Simulation summary

Ga2SiS (I-42d), +1% uniaxial strain along [100] / DFT (PBEsol) (remark: without LO-TO splitting) / top optical phonon: 400 cm-1
cubic MgAuCuSn (F-43m), lattice fixed to that of MgNiCuSn / PET-OMat-S (machine-learned potential) / lowest optical phonon at the zone centre (negative if imaginary): 115.2 cm⁻¹
ordered K1.5Rb0.5LiBi (Pm, No. 6) / DFT (PBEsol) / transverse speed of sound in a polycrystal: 1.469 km/s / elastic Debye temperature: 145.5 K
Ga2AlBAs4 (I-42m) / GFN1-xTB (tight binding) / lowest optical phonon at the zone centre (negative if imaginary): 59.93 cm⁻¹